{"formula": "ScInTe3", "sg": "P21/m, No. 11", "xc": "optB88-vdW", "transverse acoustic velocity v_T in polycrystalline form [km/s]": 1.540, "Debye temperature (elastic) [K]": 157.2}
{"formula": "CuInAlGa3O8", "sg": "R3m, No. 160", "xc": "MACE-MPA-0 (machine-learned potential)", "transverse acoustic velocity v_T in polycrystalline form [km/s]": 3.214, "Debye temperature (elastic) [K]": 481.7}
{"formula": "ordered Mg0.5Cd0.25Zn0.25Te", "sg": "Amm2, No. 38", "xc": "PBEsol", "transverse acoustic velocity v_T in polycrystalline form [km/s]": 1.729, "Debye temperature (elastic) [K]": 181.8}
{"formula": "Cu2Si", "sg": "Immm, No. 71", "xc": "PBEsol", "transverse acoustic velocity v_T in polycrystalline form [km/s]": 2.642, "Debye temperature (elastic) [K]": 387.6}
{"formula": "Pt2NiZn", "sg": "Cmmm", "xc": "HSE06", "transverse acoustic velocity v_T in polycrystalline form [km/s]": 2.181, "Debye temperature (elastic) [K]": 306.2}
{"formula": "Ga7N3Sb2As2", "sg": "P1, No. 1", "xc": "PET-OMat-S (machine-learned potential)", "transverse acoustic velocity v_T in polycrystalline form [km/s]": 2.814, "Debye temperature (elastic) [K]": 349.1}
{"formula": "SnZn3Se2Te2", "sg": "Amm2, No. 38", "xc": "PBEsol", "transverse acoustic velocity v_T in polycrystalline form [km/s]": 1.880, "Debye temperature (elastic) [K]": 209.6}
{"formula": "Ta2NbAsP2", "sg": "Cc, No. 9", "xc": "PBEsol", "transverse acoustic velocity v_T in polycrystalline form [km/s]": 3.364, "Debye temperature (elastic) [K]": 441.8}
{"formula": "HgSbOSe", "sg": "C2, No. 5", "xc": "PBEsol", "transverse acoustic velocity v_T in polycrystalline form [km/s]": 1.170, "Debye temperature (elastic) [K]": 141.5}
{"formula": "Na4GaI5", "sg": "I4/m, No. 87", "xc": "PBEsol", "transverse acoustic velocity v_T in polycrystalline form [km/s]": 1.505, "Debye temperature (elastic) [K]": 155.6}
{"formula": "Ag2CdSiS3Te", "sg": "Cm, No. 8", "xc": "PBEsol", "transverse acoustic velocity v_T in polycrystalline form [km/s]": 1.807, "Debye temperature (elastic) [K]": 211.9}
{"formula": "ScPOTeSe2", "sg": "P1", "xc": "HSE06", "transverse acoustic velocity v_T in polycrystalline form [km/s]": 1.657, "Debye temperature (elastic) [K]": 184.9}
{"formula": "Ru2PtNi", "sg": "Cmmm, No. 65", "xc": "HSE03", "transverse acoustic velocity v_T in polycrystalline form [km/s]": 3.235, "Debye temperature (elastic) [K]": 454.6}
{"formula": "CsRbAgSb", "sg": "P21/m, No. 11", "xc": "PBEsol", "transverse acoustic velocity v_T in polycrystalline form [km/s]": 1.219, "Debye temperature (elastic) [K]": 120.4}
{"formula": "ordered Cs1.5Rb0.5AuP", "sg": "Pm, No. 6", "xc": "HSE06", "transverse acoustic velocity v_T in polycrystalline form [km/s]": 0.972, "Debye temperature (elastic) [K]": 99.80}
{"formula": "HfZr2N4", "sg": "Cm, No. 8", "xc": "PBEsol", "transverse acoustic velocity v_T in polycrystalline form [km/s]": 3.990, "Debye temperature (elastic) [K]": 558.0}
{"formula": "Cd6TeS4Se", "sg": "Cm, No. 8", "xc": "Stillinger-Weber (force field)", "transverse acoustic velocity v_T in polycrystalline form [km/s]": 2.581, "Debye temperature (elastic) [K]": 285.4}
{"formula": "Lu3C", "sg": "Immm, No. 71", "xc": "r2SCAN", "transverse acoustic velocity v_T in polycrystalline form [km/s]": 2.166, "Debye temperature (elastic) [K]": 251.7}
{"formula": "ordered Mg0.75Zn0.25Se", "sg": "Cm, No. 8", "xc": "PBEsol", "transverse acoustic velocity v_T in polycrystalline form [km/s]": 2.104, "Debye temperature (elastic) [K]": 240.3}
{"formula": "ordered BeZn1.5Cd0.5S2Te", "sg": "P1, No. 1", "xc": "HSE06", "transverse acoustic velocity v_T in polycrystalline form [km/s]": 2.668, "Debye temperature (elastic) [K]": 319.2}
{"formula": "Ca5MgSSe5", "sg": "Cm, No. 8", "xc": "PET-OMat-S+D3(BJ) (machine-learned potential)", "transverse acoustic velocity v_T in polycrystalline form [km/s]": 3.136, "Debye temperature (elastic) [K]": 358.4}